DFT results

Compound	System	Method	Remark	Result
bare (0001)-oriented ruthenium surface	surface Ru atom (bonded to 9 Ru, and to O and C of the adsorbate; level with the adsorbate-free surface's top heavy atom; one of 2 alike) beside intact adsorbed CoCp(CO)2, adsorbed at a surface density of 0.99 × 10¹⁴ per cm²	r2SCAN ΔSCF on r2SCAN+rVV10 geometries	its lab check passed, but had no case like this; at best metastable, as a reacted form is lower	core-level Ru 3d5/2 binding energy (from the Fermi level, calibrated to one measured line) 279.91 eV; core-level Ru 3d5/2 binding-energy shift (relative to the substrate's own line) -0.09 eV; initial-state part of the Ru 3d5/2 shift (relative to the substrate's own line) -0.07 eV; final-state (screening) part of the Ru 3d5/2 shift (relative to the substrate's own line) -0.02 eV
bare RuAl(110)	surface Ru atom (bonded to 6 Al and 4 Ru, and to C of the adsorbate; 0.1 Å above the adsorbate-free surface's top heavy atom) beside intact adsorbed CF3, coverage 1.00 per nm²	RPBE ΔSCF on r2SCAN+rVV10 geometries	its lab check passed, but had no case like this; its calibration, in a metal, may not carry over; at best metastable, as a reacted form is lower	core-level Ru 3d5/2 binding energy (from the Fermi level, calibrated to one measured line) 279.01 eV